DFT results

[DFT-PBEsol] lithium metaaluminate (space group R-3m, rhombohedral) (remark: without LO-TO splitting): ω_max(Γ) = 842 cm⁻¹
[DFT (LDA)] CoNiCu (space group P3m1), +1.5% biaxial strain in the (10-10) plane, other dimensions held: total magnetic moment per atom = 0.7 μB/atom
[PET-OMAD-S (machine-learned potential)] Al2NiZnZr2 (space group C2/m, monoclinic), -3% biaxial strain in the (001) plane: energy relative to the unstrained structure = 19.86 meV/atom, average in-plane stress (tensile positive) = -6.726 GPa
[DFT-PBEsol] O5TaV (space group Cm, monoclinic), +3% uniaxial strain along [100]: maximum distance from Ta to its first-shell neighbors = 2.166 Å, average lateral strain = -1.049 %
[DFT-PBE] Cd2SeTe3Zn2 (space group R3m, rhombohedral), -2.4% biaxial strain in the (0001) plane: energy relative to the unstrained structure = 9.634 meV/atom, average in-plane stress (tensile positive) = -2.026 GPa
[DFT-PBE] HfTiNi2Sn2 (space group Pmn21), +4.5% biaxial strain in the (100) plane (remark: without LO-TO splitting): ω_max(Γ) = 227 cm⁻¹
[PBE+D3(BJ)] epsilon-LiO5V2: formation energy per atom = -2.3 eV per atom
[DFT-r2SCAN] Ni2O7Rb2Sb2 (space group P-3m1, trigonal): total magnetic moment per atom = 0.0 μB/atom
[DFT-PBEsol] Co7Mn (space group P4/mmm, tetragonal), +2% biaxial strain in the (001) plane: lattice parameter a = 5.713 Å, c lattice constant = 2.660 Å, density = 8.941 g/cm3, average nearest-neighbour interatomic distance = 2.416 Å, shortest Co–X distance (X in the first shell) = 2.413 Å, maximum distance from Co to its first-shell neighbors = 2.424 Å
[CHGNet 0.3.0 (machine-learned potential)] CuMgMn4O8 (space group F-43m, cubic): lowest ω_opt(Γ) (< 0 if imaginary) = -513.0 cm⁻¹
[DFT-PBEsol] Ag2Al4PdZn (space group Amm2, orthorhombic), +0.8% biaxial strain in the (010) plane (remark: doubtful): energy relative to the unstrained structure = 0.951 meV/atom
[MACE-MPA-0 (machine-learned potential)] CoRu (space group P2/m): bulk modulus B_0 = 249 GPa